Simulation summary

## MgSc2I6 (space group C2/m)
r2SCAN+rVV10 results
scandium 3d occupation number per atom: 1.9
VBM-referenced center of mass of the occupied Sc 3d partial DOS: -2.50 eV
iodine 5p occupation number per atom: 5.4
VBM-referenced center of mass of the occupied I 5p partial DOS: -4.20 eV